DFT results

Compound, Symmetry, System, Functional, Remark, Isotropic hyperfine interaction with the oxygen-17 nucleus [MHz], ¹⁷O anisotropic HFCC A_aniso (A∥ = A_iso + 2A_aniso) [MHz], ¹⁷O NQCC [MHz], Quadrupolar asymmetry parameter η_Q, Voronoi atomic spin population ρ [electrons], l = 0 projected spin population in the atom's PAW sphere [electrons]
monoclinic HfO2, "P2_1/c, #14", "strontium-on-hafnium substitution adjacent to a titanium-on-hafnium substitution, charge -1, spin 1/2, about C1 symmetry, nucleus: O with 1 O at 2.12 Å and 3 Hf at 2.13 to 2.20 Å, with the most spin", hybrid DFT (HSE06), this charge is never the stable one, -72.3, -95.7, -8.86, 0.15, 0.589, 0.013